First-principles data

transition-state theory on r2SCAN+rVV10 predicts that the reaction [O]* + HfCp(NMe2)3 → NMe2* + [O]Hf(C5H5)(NMe2)2 (HfCp(NMe2)3 = (cyclopentadienyl)tris(dimethylamido)hafnium) at a full inhibitor layer of butanoic acid (bound by nPrCOOH → C4H7O* + O* + ½ H2; 4.0 per nm²) on bare W(110) (1.48 nm² cell, gas at 10 Pa) (remark: not checked against measurements; from a constrained structure, not a true saddle; with estimated vibrations) has a log10 of the pre-exponential factor for the reaction from the adsorbed state in s⁻¹ at 250 °C of 8.2 and a log k (base 10, k in s⁻¹) for the surface reaction from the adsorbed state at 250 °C of -29.2.

transition-state theory on r2SCAN+rVV10 gives the reaction O-H* + HfCp2Cl2 → O-Hf(C5H5)Cl2* + CpH (HfCp2Cl2 = dichlorobis(cyclopentadienyl)hafnium) at a full inhibitor layer of (dimethylamino)trimethylsilane (bound by SiMe3(NMe2) + H* → SiC3H9* + C2H7N; 2.8 per nm²), less one molecule per cell, on amorphous SiO2 with 4.1 OH per nm² (1.45 nm² cell, gas at 10 Pa) (remark: not checked against measurements; one patch of a glass that a learned potential made; the slab has a lower form; with estimated vibrations) a log10 of the pre-exponential factor for the reaction from the adsorbed state in s⁻¹ at 250 °C of 10.6 and a log k (base 10, k in s⁻¹) for the surface reaction from the adsorbed state at 250 °C of -7.7.

transition-state theory on r2SCAN+rVV10 predicts that the reaction F* + RuO4 → RuO4F* (bound by one of its O in the place of that F) on a-Si3N4 with 4.3 F/nm² and 4.3 NH/nm² (1.16 nm² periodic slab, gas held at 10 Pa) (remark: this method missed its lab check on sticking probabilities; a higher saddle may lie on the way; its edge-sharing tetrahedra may be unusually reactive; one patch of a glass that a learned potential made; the slab has a lower form; with estimated vibrations) has a log10 of the pre-exponential factor for the reaction from the adsorbed state in s⁻¹ at 250 °C of 11.1 and a log k (base 10, k in s⁻¹) for the surface reaction from the adsorbed state at 250 °C of -2.9.

transition-state theory on r2SCAN+rVV10 gives the reaction [C6H6N]* + SiH2I2 → I* + [C6H6N]SiH2I at a full inhibitor layer of aniline (bound by aniline → C6H6N* + ½ H2; 5.4 per nm²) on clean (111) surface of copper (1.48 nm² periodic slab, gas held at 10 Pa) (remark: not checked against measurements; a lower path may exist; from a constrained structure, not a true saddle; with estimated vibrations) a log10 of the pre-exponential factor for the reaction from the adsorbed state in s⁻¹ at 400 °C of 14.2 and a log k (base 10, k in s⁻¹) for the surface reaction from the adsorbed state at 400 °C of -22.5.

transition-state theory on r2SCAN+rVV10 gives the reaction Ru(tmm)(CO)3 → Ru(tmm)(CO)2* + CO (Ru(tmm)(CO)3 = tricarbonyl(trimethylenemethane)ruthenium) at a full inhibitor layer of butanethiol (bound by BuSH + OH* → C4H9S* + H2O; 2.7 per nm²), less one molecule per cell, on amorphous TiO2 film surface with an areal OH density of 4.1/nm² (1.46 nm² periodic slab, gas held at 10 Pa) (remark: not checked against measurements; from a constrained structure, not a true saddle; one patch of a glass that a learned potential made; with estimated vibrations) a log10 of the pre-exponential factor for the reaction from the adsorbed state in s⁻¹ at 250 °C of 12.7 and a log k (base 10, k in s⁻¹) for the surface reaction from the adsorbed state at 250 °C of -3.7.

transition-state theory on r2SCAN+rVV10 gives the reaction [I]* + HfCl4 → Cl* + [I]HfCl3* at a full inhibitor layer of iodoethane (bound by EtI → C2H5* + I*; 1.7 per nm²), less one molecule per cell, on amorphous HfO2 with 6.7 OH per nm² (1.19 nm² cell, gas at 10 Pa) (remark: not checked against measurements; one patch of a glass that a learned potential made; with estimated vibrations) a log10 of the pre-exponential factor for the reaction from the adsorbed state in s⁻¹ at 250 °C of 13.1 and a log k (base 10, k in s⁻¹) for the surface reaction from the adsorbed state at 250 °C of -7.6.

transition-state theory on r2SCAN+rVV10 predicts that the reaction EtOH → C2H5O* + H* (by C-H scission, with the H going to the surface's N; EtOH = ethanol) on clean TiN(100) surface (1.16 nm² periodic slab, gas held at 10 Pa) (remark: this method missed its lab check on sticking probabilities; with estimated vibrations) has a log10 of the pre-exponential factor for the reaction from the adsorbed state in s⁻¹ at 250 °C of 12.6 and a log k (base 10, k in s⁻¹) for the surface reaction from the adsorbed state at 250 °C of 2.2.

transition-state theory on r2SCAN+rVV10 gives the reaction Ru(PhEt)(Et-chd·H)* + H2 → RuH(PhEt)(Et-chd·H)* + H* (with that H on an atom that held the fragment) on amorphous Al2O3 (7.2 OH/nm²) after the reaction O-H* + Ru(PhEt)(Et-chd) → O-Ru(PhEt)(Et-chd·H)* (1.11 nm² periodic slab, gas held at 10 Pa) (remark: not checked against measurements; a lower path may exist; one patch of a glass that a learned potential made; the adsorbed and transition states count from slightly different forms of the surface; the reference surface relaxed to a lower form; the slab has a lower form; the surface rearranged as it relaxed; with estimated vibrations) a log10 of the pre-exponential factor for the reaction from the adsorbed state in s⁻¹ at 250 °C of 11.7 and a log k (base 10, k in s⁻¹) for the surface reaction from the adsorbed state at 250 °C of 3.3.

transition-state theory on r2SCAN+rVV10 gives the reaction Hf(NMe2)4 → Hf(NMe2)3* + NMe2* (Hf(NMe2)4 = tetrakis(dimethylamido)hafnium) at a full inhibitor layer of aniline (bound by aniline → C6H6N* + ½ H2; 2.0 per nm²) on bare Co(0001) (1.47 nm² cell, gas at 10 Pa) (remark: not checked against measurements; the inhibitors move aside, over an unknown barrier; with estimated vibrations) a log10 of the pre-exponential factor for the reaction from the adsorbed state in s⁻¹ at 250 °C of 9.9 and a log k (base 10, k in s⁻¹) for the surface reaction from the adsorbed state at 250 °C of 1.7.

transition-state theory on r2SCAN+rVV10 predicts that the reaction HfI4 → HfI3* + I* at a full inhibitor layer of butanethiol (bound by BuSH → C4H9S* + ½ H2; 5.7 per nm²), less one molecule per cell, on bare Ru(0001) (1.57 nm² cell, gas at 10 Pa) (remark: not checked against measurements; from a constrained structure, not a true saddle; the top may be a constrained point on the way into the layer; with estimated vibrations) has a log10 of the pre-exponential factor for the reaction from the adsorbed state in s⁻¹ at 250 °C of 12.7 and a log k (base 10, k in s⁻¹) for the surface reaction from the adsorbed state at 250 °C of -12.7.

transition-state theory on r2SCAN+rVV10 gives the reaction Mo(NtBu)2(NMe2)2 → Mo(NtBu)2(NMe2)* + NMe2* (Mo(NtBu)2(NMe2)2 = bis(tert-butylimido)bis(dimethylamido)molybdenum) at a full inhibitor layer of butylphosphonic acid (bound by BuPO3H2 → PC4H10O3* + ½ H2; 5.9 per nm²), less one molecule per cell, on bare Mo(110) (1.54 nm² cell, gas at 10 Pa) (remark: not checked against measurements; a surface atom is drawn up, over an unknown barrier; from a constrained structure, not a true saddle; its electronic state is in doubt; the inhibitors move aside, over an unknown barrier; the reference layer relaxed to a lower form; the top may be a constrained point on the way into the layer; with estimated vibrations) a log10 of the pre-exponential factor for the reaction from the adsorbed state in s⁻¹ at 250 °C of 9.5 and a log k (base 10, k in s⁻¹) for the surface reaction from the adsorbed state at 250 °C of -72.8.

transition-state theory on r2SCAN+rVV10 predicts that the reaction O-H* + RuO4 → O-RuO3(OH)* on amorphous MoO3 with 4.1 OH per nm² (a model of molybdenum's native oxide) (1.46 nm² cell, gas at 10 Pa) (remark: this method missed its lab check on sticking probabilities; an upper limit; from a constrained structure, not a true saddle; one patch of a glass that a learned potential made; with estimated vibrations) has a log10 of the pre-exponential factor for the reaction from the adsorbed state in s⁻¹ at 250 °C of 13.2 and a log k (base 10, k in s⁻¹) for the surface reaction from the adsorbed state at 250 °C of 4.2.